Simulation summary

According to DFT-PBEsol, Mn₅WZr₄ (space group P4/mmm, No. 123) has a formation energy of -0.05 eV per atom.

According to TM, TaCu3 (space group Fm-3m) has a formation energy of 0.12 eV per atom.

According to PET-MAD-S 1.6 (machine-learned potential), TiAu₂K₂Te₄ (space group C222, No. 21) has a formation energy of -0.76 eV per atom.

According to DFT-PBEsol, GaCu₄ (space group I4/m, No. 87) has a formation energy of -0.10 eV per atom.

According to DFT-r2SCAN, Hf4AuC2As (space group P-6m2) has a formation energy of -0.99 eV per atom.

According to PET-OMat-S (machine-learned potential), RhIrMoCo (space group Pmmm, No. 47) has a formation energy of -0.15 eV per atom.

At the SCAN level, Au2ZnSiS4 (space group Pc) (remark: doubtful: it includes the strain energy of another functional's geometry) shows a formation energy of -0.50 eV per atom.

At the DFT-r2SCAN level, Ni₄Rh (space group I4/mmm, No. 139) shows a formation energy of 0.03 eV per atom.

According to AM05, InPdZrLi (space group P4̄3m, No. 215) (remark: doubtful: it includes the strain energy of another functional's geometry) has a formation energy of -0.48 eV per atom.

According to DFT (LDA), LiBiO2 (space group P21/m) has a formation energy of -1.73 eV per atom.

At the PET-OMat-S (machine-learned potential) level, AlHf₂ (space group I4/mmm, No. 139) shows a formation energy of -0.25 eV per atom.

According to DFT-r2SCAN, Cd2Be3Te5 (space group I-4m2) has a formation energy of -0.45 eV per atom.

At the HSE06+D3(BJ) level, C₄₂H₂₄N₁₆Te₂ (space group P1̄, No. 2) (remark: doubtful: the cell isn't fully relaxed) shows a formation energy of 0.21 eV per atom.

At the MACE-MPA-0 (machine-learned potential) level, ScCuMg₂S₄ (space group I4̄2m, No. 121) shows a formation energy of -1.26 eV per atom.

According to DFT-PBEsol, SnMnPAs (space group I2₁2₁2₁, No. 24) (remark: not the ground state) has a formation energy of 0.06 eV per atom.

According to RPA@r2SCAN, PbCaTe₂ (space group P4/mmm, No. 123) has a formation energy of -1.16 eV per atom.